First-principles data

reactant complex of the gas-phase protolysis Rh(acac)3 + CH3OH → Rh(CH3O)(acac)2 + Hacac, singlet; Hacac: acetylacetone (enol), acac: acetylacetonate by ωB97X-D3(BJ) => entropy minus the summed entropies of the isolated reactants, all at 1 bar and 298 K -141.4 J/(mol K), Hirshfeld partial charge summed over the first reactant's atoms 0.08 e